Calculated properties

Sn6Ge2Te3Se5 (I4/mmm)
functional: PBEsol
remark: doubtful: the cell and its end members may not have kept one structure
ΔE_mix vs. P4/mmm Sn3GeTe4 and P4/mmm Sn3GeSe4: 11.43 meV per atom